Simulation summary

Q: What does PBE+D3(BJ) give for a Cl-on-S substitution (site 3 of 6) in ReMoS3Se in Pm, No. 6 (8.33% Cl doping) (remark: doubtful: the cells may differ in a second way, such as a distortion that only some of them made, so their differences needn't come from the stated change)?
A: The lattice constant a is 5.466 Å, the lattice constant b is 3.148 Å, the lattice constant c is 12.58 Å and the change in volume per atom is 2.347 %.

Q: What does DFT-r2SCAN give for the (110) face of LaPt2Si2 (lanthanum platinum silicide) in P4/nmm, No. 129 (thickness t = 8.5 Å)?
A: The surface energy is 1.26 J/m².

Q: What does DFT-PBEsol give for ordered W0.5Mo0.5N(11-20) in P3m1, No. 156 (thickness t = 7.3 Å)?
A: The surface energy is 1.59 J/m².

Task: estimate the DFT (LDA) result for Li(110) in Fm-3m, No. 225 (thickness t = 9.2 Å).
Answer: density of states within about 0.2 eV of the Fermi level 0.576 states/eV per atom

Task: estimate the revPBE result for an As-on-S substitution in a sheet of ZrS2 (zirconium sulfide) (7.14% As-doped, at an in-plane biaxial strain of +1%).
Answer: work function 6.11 eV

Task: estimate the optB88-vdW result for 3C-SiC(110) (9.3 Å layer with hydrogen surface passivation) (remark: doubtful: it includes the strain energy of another functional's geometry).
Answer: surface energy relative to the bulk and H2 molecules 0.033 J/m²

Task: estimate the DFT-PBE result for MgCdCr4Se8 in F-43m (remark: doubtful: it includes the strain energy of another functional's geometry).
Answer: formation energy -0.65 eV per atom

Q: What does SevenNet-l3i5 (machine-learned potential) give for Zr2NiZnGe2 in Immm?
A: The shear modulus (Hill average) is 47.66 GPa, the Young's modulus (Hill average) is 127.0 GPa, the Poisson's ratio (Hill average) is 0.333, the longitudinal speed of sound in a polycrystal is 5.039 km/s, the transverse speed of sound in a polycrystal is 2.524 km/s and the elastic Debye temperature is 329.7 K.

Task: estimate the HSE06@PBE result for the (11-20) face of Li2TaNbO6 (lithium tantalum niobium oxide) in R-3, No. 148 (thickness t = 10.3 Å).
Answer: calculated smallest direct gap 5.056 eV

Task: estimate the HSE06@PBE result for KNO3 in R3m.
Answer: calculated widest gap near the Fermi level 5.165 eV and calculated gap between filled and empty levels 5.165 eV

Q: What does PBE+D3(BJ) give for ordered TiCl1.5Br1.5 in Pm, No. 6?
A: The density of states within about 0.4 eV of the Fermi level is 0.497 states/eV per atom and the largest spin moment on one atom is 0.117 μB.

Task: estimate the DFT-PBEsol result for the (110) face of HfTaC2 (hafnium tantalum carbide) in P4/mmm, No. 123 (thickness t = 9.0 Å).
Answer: surface energy 1.76 J/m²